Simulation summary

delta′-NbN (P63/mmc), Ta substituting for Nb, 1 in 18 by LAK => density of states N(E) averaged over approximately EF ± 0.4 eV 0.168 states/eV per atom
LiGaGe (F-43m, no. 216) by DFT (PBEsol) => density of states N(E) averaged over approximately EF ± 0.4 eV 0.063 states/eV per atom, shear modulus (VRH average) 38.09 GPa, Hill-averaged Young's modulus 92.65 GPa, single-crystal elastic constant C11 93.46 GPa, single-crystal elastic constant C12 34.87 GPa, single-crystal elastic constant C44 45.41 GPa
HfNbSnS6 (P3m1), Se substituting for S (site 5 of 6), 1 in 24 by DFT (PBE) => density of states N(E) averaged over approximately EF ± 0.4 eV 0.239 states/eV per atom
SrCa5 (C2/m) by DFT (PBE) => density of states N(E) averaged over approximately EF ± 0.4 eV 1.218 states/eV per atom
TiRu3O8 (Immm, no. 71) by DFT-LDA => density of states N(E) averaged over approximately EF ± 0.4 eV 0.629 states/eV per atom
Sn4As3 (R-3m, no. 166), neutral arsenic vacancy defect (site 1 of 2), 28 atoms per supercell by LAK => density of states N(E) averaged over approximately EF ± 0.4 eV 0.285 states/eV per atom
CdSn5O6 (Pmm2, no. 25), nitrogen atom occupying an oxygen lattice site (site 2 of 4), with 8.33% nitrogen by DFT-LDA => density of states N(E) averaged over approximately EF ± 0.4 eV 0.122 states/eV per atom
A15 triniobium germanide by DFT (PBEsol) (remark: doubtful) => density of states N(E) averaged over approximately EF ± 0.4 eV 1.041 states/eV per atom
CoNiAs2 (Pnnm, no. 58), (0 0 1) surface plane, 7.2 Å thick film by DFT (PBE) => density of states N(E) averaged over approximately EF ± 0.4 eV 0.670 states/eV per atom
Pb8SnSiGe2 (I4/mmm, no. 139) by DFT (r2SCAN) => density of states N(E) averaged over approximately EF ± 0.4 eV 0.385 states/eV per atom, alloy formation enthalpy from the P4/mmm parent compounds Pb4SiGe and Pb4SnGe 0.256 meV/atom
AgCu (P4/nmm, no. 129), cadmium atom occupying a copper lattice site, with 6.25% cadmium by DFT (r2SCAN) (remark: doubtful: the k-mesh, or the interpolation on it, may be too coarse) => density of states N(E) averaged over approximately EF ± 0.4 eV 0.279 states/eV per atom
PdAu (R-3m, no. 166), nickel atom occupying a palladium lattice site, biaxially strained by +1% in the (0001) plane ({111} in cubic notation), substituted fraction 1/16 by DFT (PBEsol) (remark: doubtful) => density of states N(E) averaged over approximately EF ± 0.4 eV 0.704 states/eV per atom, spin polarisation in the vicinity of the Fermi level -10.01 %